Computed values

- W2Mo3S4Se6 [Cm], sheet, 2 layers: rVV10 (remark: doubtful) EA 4.13 eV
- Ca4Zn4AsP3H4 [Cm]: r2SCAN meta-GGA (remark: doubtful) electron band mass 0.41 mₑ
- SrZn2Ge2 [P4/nmm], (100) surface, 6.5 Å film: r2SCAN+SOC surface formation energy 0.83 J m-2
- NiCuTe, (001) film, about 12 Å thick (on the ordered crystal's own axes): r2SCAN meta-GGA workfunction 4.29 eV
- MgFe6Ge6 [P6/mmm], (10-11) surface, 7.5 Å film: r2SCAN meta-GGA net spin moment 1.15 μB/atom
- TaAu5 [P4/mmm], neutral tantalum vacancy (V_Ta), 24-atom cell, Au-rich: GGA-PBEsol energy of formation 1.40 eV
- BaSrIrGa [Cm]: GGA-PBEsol atomic volume 33.5 A^3/atom
- Zr6AuGa [Pm-3], silicon-on-gallium substitution (Si_Ga), 1 in 4: r2SCAN meta-GGA substitution energy E_sub -0.25 eV
- PtAg3 [Pm-3m]: optPBE-vdW mean density of states in a window of roughly ±0.4 eV centred on E_F 0.333 states/eV per atom
- ordered In0.5Ga0.5P0.5Sb0.5 [Cm], cadmium-on-indium substitution (Cd_In) (next to 1 P and 3 Sb), 1 in 9: r2SCAN meta-GGA lattice parameter a 14.13 Å, b-axis lattice constant 4.194 Å, lattice parameter c 12.14 Å, doped-site bond distance d_avg, averaged over the 4 nearest neighbours 2.695 Å, volume change per atom -0.434 %
- BeZn3Te4(100) [I-42m], 14.9 Å film: HISS (remark: doubtful: it includes the strain energy of another functional's geometry) surface formation energy 0.92 J m-2
- Cu7Zn2, film with its surfaces parallel to the (10-10) planes, about 12 Å thick, with Ni for the outermost Cu: GGA-PBEsol workfunction 4.78 eV
- Y2ScZn [P4mm]: HSE06 hybrid DFT mean density of states in a window of roughly ±0.4 eV centred on E_F 0.912 states/eV per atom
- Hg2Zn2S2TeSe [Cm]: HSE06 hybrid DFT atomic volume 25.8 A^3/atom
- UCo3 [R-3m], niobium-on-uranium substitution (Nb_U) (20-fold site), 11.1% Nb: r2SCAN meta-GGA mean density of states in a window of roughly ±0.4 eV centred on E_F 1.417 states/eV per atom
- ordered Cd0.75Zn0.25S0.5Te0.5 [Pm], phosphorus-on-sulfur substitution (P_S) (next to 4 Cd), 1 in 8: DFT-LDA calculated max. energy gap near E_F 0.556 eV, calculated energy of the lowest unoccupied state relative to the highest occupied state 0.000 eV
- MgZr2In5 [Pbam], lead-on-indium substitution (Pb_In) (site 2 of 3), 1 in 20: TM mean density of states in a window of roughly ±0.4 eV centred on E_F 0.466 states/eV per atom
- Na3Ba3PBi2(10-10) [P-62m], 14.5 Å film: r2SCAN meta-GGA IP 2.93 eV
- Mg2CuNiGe2(010) [Ibam], 6.2 Å film: HSE06 hybrid DFT mean density of states in a window of roughly ±0.2 eV centred on E_F 0.529 states/eV per atom
- Co2Cu2Ni [C2/m]: HSE06 hybrid DFT (remark: doubtful: it relaxed to a cell whose proportions differ from the given one's by over 8%) calculated band-gap energy 0.00 eV
- NbAu3 [P4/mmm]: r2SCAN meta-GGA lattice parameter a 2.916 Å, lattice parameter c 8.230 Å
- RuCoCu, film with its surfaces parallel to the (10-10) planes, about 9 Å thick: r2SCAN meta-GGA mean density of states in a window of roughly ±0.2 eV centred on E_F 0.792 states/eV per atom, spin polarisation near the Fermi level -18.56 %, highest spin magnetic moment among all atomic sites 2.122 Bohr magnetons
- Co2PtNiCu4(11-20) [P3m1], 6.4 Å film: GGA-PBEsol mean density of states in a window of roughly ±0.2 eV centred on E_F 1.029 states/eV per atom, spin polarisation near the Fermi level -53.04 %, highest spin magnetic moment among all atomic sites 1.831 Bohr magnetons
- Mn5FeCo4(110) [P4/mmm], 5.9 Å film: GGA-PBEsol (remark: doubtful) surface formation energy 2.79 J m-2